DFT results

Formula; System; Method; Remark; Result
otherwise Cl-covered Si(001)-2×1; reaction SiHCl3(g) → SiHCl2* + Cl* (dissociative adsorption) at the two atoms of one dimer (bare Si and bare Si), 2.36 nm² cell; rev-vdW-DF2//r²SCAN+rVV10; r2SCAN+rVV10 missed its lab check on barriers; "activation barrier relative to the adsorbed state 0.30 eV; saddle-point energy relative to the separated reactants -0.30 eV; reverse activation energy 1.67 eV; energetic span of the reaction path (largest rise from any state to a later one) 0.30 eV"
SiOCH, modeled as methylated amorphous SiO2 with 2.8 Si-CH3 and 1.4 OH per nm²; reaction O-H* + BuCCH → O-(BuCCH·H)* (BuCCH = 1-hexyne), 1.45 nm² cell; optB88-vdW//r²SCAN+rVV10; "r2SCAN+rVV10 missed its lab check on barriers; one patch of a glass that a learned potential made; the slab may have a lower form"; "activation energy from the adsorbed state 1.93 eV; ETS − E(separated reactants) 0.95 eV"
β-Si3N4(0001) passivated by 6.0 NH2 and 6.0 NH per nm²; etch step (*N)2(*NH)Si(NH2) + SF4(g) → (*N)2(*NH)SiF + SF3(NH2)(g) (SF4 replacing NH2), 1.50 nm² cell; RPBE//r²SCAN+rVV10; r2SCAN+rVV10 missed its lab check on barriers; "activation barrier relative to the adsorbed state 1.81 eV; transition-state energy vs. reactants at infinite separation 1.73 eV; reverse barrier from the adsorbed products 3.34 eV"